DFT results

Ca2 In2 S5 (space group Pnma, no. 62) by r2SCAN → magnetic moment per atom 0.0 μB/atom
Rh8 Sn1 (space group I4/mmm, no. 139) by r2SCAN → density 12.07 g/cc, energy relative to the most stable decomposition products 56 meV atom⁻¹, E_coh per atom 5.24 eV/atom, electronic DOS g(EF) 1.29 per eV per atom
Ge1 In2 S1 (space group I-42d, no. 122) by strained cells' levels (r²SCAN, without spin-orbit coupling) → CBM deformation potential E_def 5.5 eV
cubic perovskite SrCrO3 (space group Pm-3m) by r2SCAN → calculated VBM–CBM gap 0.0 eV